DFT results

| Crystal | System | Theory | Remark | lg θeq for molecular adsorption at 250 °C, with no reactions considered |
|---|---|---|---|---|
| amorphous HfO2 with 6.7 OH per nm² | HfI4 adsorbed on a full inhibitor layer of (dimethylamino)trimethylsilane (bound by SiMe3(NMe2) + H* → SiC3H9* + C2H7N; 2.5 per nm²), less one molecule per cell,, 1.19 nm² cell, gas at 10 Pa | transition-state theory on optB88-vdW//r2SCAN+rVV10 | not checked against measurements; it binds more strongly between the inhibitors; one patch of a glass that a learned potential made; with estimated vibrations | -2.1 |
| clean tungsten (110) surface | bis(acetylacetonato)dioxomolybdenum adsorbed on a full inhibitor layer of acetic acid (bound by AcOH → C2H3O2* + ½ H2; 7.4 per nm²), less one molecule per cell,, surface cell area 1.48 nm², p = 10 Pa | transition-state theory on optB88-vdW//r2SCAN+rVV10 | not checked against measurements; with estimated vibrations | -6.5 |
| TiN(111), with a full layer of F in the places of the next N | tetrakis(ethylmethylamido)hafnium adsorbed, 0.93 nm² cell, gas at 10 Pa | transition-state theory on r2SCAN+rVV10 | not checked against measurements; crowded by its periodic images | -6.9 |
| SiO2(101) (α-cristobalite, 4.9 single SiOH/nm²) | tricarbonyl(trimethylenemethane)ruthenium adsorbed on a full inhibitor layer of (dimethylamino)trimethylsilane (bound by SiMe3(NMe2) + H* → SiC3H9* + C2H7N; 2.5 per nm²), surface cell area 1.63 nm², p = 10 Pa | transition-state theory on rev-vdW-DF2//r2SCAN+rVV10 | not checked against measurements; with estimated vibrations | -10.6 |